Calculated properties

baddeleyite (ZrO2), O-site N complexed with Zr-site Ti (N_O–Ti_Zr), charge 0, spin 1/2, on the O site with 3 Zr at a mean 2.09 Å, about C1 symmetry, nucleus: O with 3 Zr at 2.03 to 2.18 Å, 2.82 Å from the atom with the most spin | DD-PBE0 on HSE06 geometries (remark: this charge is never the stable one; the sign means little, as η is near 1) | quadrupole coupling eQVzz/h of ¹⁷O -0.78 MHz
monoclinic HfO2 (space group P2_1/c), Hf-site Be (Be_Hf), charge -1, spin 1/2, about C1 symmetry, nucleus: O with 3 Hf at 2.09 to 2.18 Å and 1 O at 2.19 Å, 2.19 Å from the atom with the most spin | r2SCAN on HSE06 geometries (remark: this charge is never the stable one) | quadrupole coupling eQVzz/h of ¹⁷O -5.35 MHz | net spin on the atom (in its Voronoi cell) 0.309 electrons
beta-Ga2O3 (space group C2/m), vanadium (V, which isn't a vacancy) on Ga's site, charge +1, spin 1/2, on the Ga site with 6 O at a mean 2.00 Å, about Cs symmetry, nucleus: O with 2 Ga at 1.87 to 2.01 Å and 1 V at 1.88 Å, 1.88 Å from the atom with the most spin, mean of 2 alike | r2SCAN on HSE06 geometries | quadrupole coupling eQVzz/h of ¹⁷O 2.72 MHz | net spin on the atom (in its Voronoi cell) 0.003 electrons
ZrHfO4 (space group Pc), O-site C complexed with Zr-site La (C_O–La_Zr), polar orthorhombic phase, Hf and Zr in alternate (001) planes, charge 0, spin 1/2, on the O site with 1 Hf and 2 Zr at a mean 2.11 Å, about C1 symmetry, nucleus: O with 2 Hf at 2.15 to 2.18 Å and 2 Zr at 2.15 to 2.36 Å, 2.55 Å from the atom with the most spin | r2SCAN on HSE06 geometries (remark: the sign means little, as η is near 1) | quadrupole coupling eQVzz/h of ¹⁷O -1.26 MHz
cubic Y2O3 (space group Ia-3), Hf on Y's site next to a vacancy of O, charge 0, spin 1/2, on the Y site with 6 O at a mean 2.28 Å, about C1 symmetry, nucleus: O with 4 Y at 2.24 to 2.31 Å, 4.46 Å from the atom with the most spin | r2SCAN on HSE06 geometries | quadrupole coupling eQVzz/h of ¹⁷O -0.84 MHz | net spin on the atom (in its Voronoi cell) 0.036 electrons
α-Al2O3, Al-site Pd (Pd_Al), charge -2, spin 1/2, about C1 symmetry, nucleus: O with 3 Al at 1.77 to 1.86 Å and 1 Pd at 2.10 Å, 2.1 Å from the atom with the most spin | r2SCAN on HSE06 geometries (remark: the sign means little, as η is near 1) | quadrupole coupling eQVzz/h of ¹⁷O 1.81 MHz
HfSiO4 (space group I41/amd), N on O's site next to N on O's site, charge +1, spin 1/2, about C1 symmetry, nucleus: O with 1 Si at 1.61 Å and 2 Hf at 2.13 to 2.30 Å, 2.83 Å from the atom with the most spin | HSE06 (remark: a lower, rearranged state exists; the sign means little, as η is near 1) | quadrupole coupling eQVzz/h of ¹⁷O -2.86 MHz | field-gradient asymmetry η 0.90
rutile TiO2, Ti-site Co (Co_Ti), charge +1, spin 1, about C1 symmetry, nucleus: O with 3 Ti at 1.87 to 2.01 Å, 2.79 Å from the atom with the most spin | r2SCAN on HSE06 geometries (remark: this charge is never the stable one) | quadrupole coupling eQVzz/h of ¹⁷O -1.58 MHz | net spin on the atom (in its Voronoi cell) 0.019 electrons
B1 MgO, Mg-site Mn (Mn_Mg), charge +2, spin 3/2, about Oh symmetry, nucleus: O with 1 Mn at 1.93 Å and 5 Mg at 2.13 to 2.34 Å, 1.93 Å from the atom with the most spin, mean of 6 alike | r2SCAN on HSE06 geometries | quadrupole coupling eQVzz/h of ¹⁷O -4.33 MHz | net spin on the atom (in its Voronoi cell) 0.018 electrons